Simulation summary

DFT (r2SCAN) predicts that IrO2 in P42/mnm (rutile-type structure, in shear on (010) along [001], other stresses relaxed) (remark: run without spin, though a magnetic state lies lower at the highest stress) has an Ir-O bond length (most elongated bond of this type) under a shear strain of 0% of 1.994 angstrom, an Ir-O bond length (most elongated bond of this type) under a shear strain of 1.4% of 1.997 angstrom, an Ir-O bond length (most elongated bond of this type) under a shear strain of 3.5% of 2.002 angstrom, an Ir-O bond length (most elongated bond of this type) under a shear strain of 7% of 2.011 angstrom, an Ir-O bond length (most elongated bond of this type) under a shear strain of 10.5% of 2.021 angstrom and an Ir-O bond length (most elongated bond of this type) under a shear strain of 14% of 2.032 angstrom.

transition-state theory with Eckart tunneling on r²SCAN-D4//ωB97X-D3(BJ) gives the gas-phase insertion SiH(N(CH3)2)3 + SiF2 → CH3N(CH3)Si(N(CH3)2)(SiHF2)N(CH3)CH3 (remark: the same calculation in ωB97M-V missed its lab check on rates; may be far slower at low pressure) a log10 k_HPL at 100 °C (k in cm³/molecule/s) of -21.5, a log10 k_HPL at 200 °C (k in cm³/molecule/s) of -20.1, a log10 k_HPL at 300 °C (k in cm³/molecule/s) of -19.1 and a log10 k_HPL at 400 °C (k in cm³/molecule/s) of -18.5.